First-principles data

Formula & Space group & System & Method & Remark & Result & lab value \\
\hline
Sc2Se3 & #12 & - & r2SCAN0 & - & calculated direct band gap 3.116 eV & Sc2Se3 (Fddd): band gap = 2.13 eV \\
BaB2PbO6 & R-3 & - & HSE & - & calculated band gap 3.70 eV & - \\
Be2Zn3S2Te3 & #160 & - & r²SCAN & without LO-TO splitting & top zone-centre optical mode 511 cm⁻¹ & - \\
SrSe2 & #15 & same cell size and shape as SrS2 & HSE & - & calculated band gap 1.24 eV & - \\
SnSi4Ge2C & #8 & -1.5% biaxial strain parallel to (001) & r²SCAN & - & mean in-plane stress (negative in compression) -2.028 GPa & - \\
Li3MoO3F3 & R3 & +2% biaxial strain in the (0001) plane, other dimensions held & HSE & - & calculated band gap 5.58 eV & - \\
CsKH2S2 & #6 & +1% biaxial strain parallel to (100) & r²SCAN & - & average volume per atom 28.0 Å^3/atom & - \\
ScSeF & #12 & +2.25% biaxial strain parallel to (001) & HSE06+D3 & - & calculated band gap 2.81 eV & - \\
Ca2Sn3O8 & #12 & -2% [010] uniaxial strain & PET-OMAD-S (machine-learned potential) & - & strain energy 2.902 meV atom⁻¹; uniaxial stress σ (positive in tension) -3.408 GPa & - \\
MgInBr2Cl & P4/mmm & +2% uniaxial strain along [110] & HSE & without LO-TO splitting & top zone-centre optical mode 314 cm⁻¹ & - \\
ZrTiSi2O8 & Immm & on the lattice of ZrTiGe2O8 & HSE & - & calculated direct band gap 2.800 eV & - \\
Li2PbBr4 & #12 & - & rev-vdW-DF2 & - & average volume per atom 29.4 Å^3/atom & - \\
RbLi2AsBr6 & R-3 & - & optB88-vdW & - & lowest zone-center optical phonon frequency (negative if imaginary) 47.28 cm⁻¹ & - \\
La2SeO5 & #39 & - & r2SCAN+rVV10 & - & ΔEf -2.79 eV atom⁻¹ & - \\
YInGa2N4 & #156 & - & HSE & - & calculated direct band gap 1.833 eV; mh* (harmonic average over directions) 0.690 mₑ & - \\
D0a TiCu3 & - & - & GGA-PBEsol & without LO-TO splitting & top zone-centre optical mode 278 cm⁻¹ & - \\